Task: estimate the r2SCAN+rVV10 result for RuAsTe (space group P21/c).
Answer: net spin moment 0.00 μ_B/atom

Task: estimate the r2SCAN+rVV10 result for PtTi3N (space group P4/mbm, tetragonal).
Answer: net spin moment 0.00 μ_B/atom

Q: What does r2SCAN+rVV10 give for La3Te2S2 (space group I2_13, cubic)?
A: The net spin moment is 0.00 μ_B/atom.

Task: estimate the r2SCAN result for V2AlCoO8 (space group Cm, monoclinic).
Answer: net spin moment 0.00 μ_B/atom

Task: estimate the r2SCAN result for PaCoRuSi2 (space group I-4m2).
Answer: net spin moment 0.00 μ_B/atom

Task: estimate the PBEsol result for CuPdCaGe2 (space group I-4m2, tetragonal).
Answer: net spin moment 0.00 μ_B/atom

Q: What does r2SCAN+rVV10 give for TlAsTe2 (space group R-3m, rhombohedral)?
A: The net spin moment is 0.00 μ_B/atom.

Task: estimate the r2SCAN result for Rh4Co2Nb3B6 (space group P1, triclinic) (remark: the magnetic order is undecided).
Answer: net spin moment 0.01 μ_B/atom